First-principles data

According to GGA-PBEsol, the Be(11-20) surface (space group P6<sub>3</sub>/mmc, hexagonal) (6.8 Å film) has an electron work function of 4.08 eV. Measurements on Be (P63/mmc) find a work function of 5.08 eV.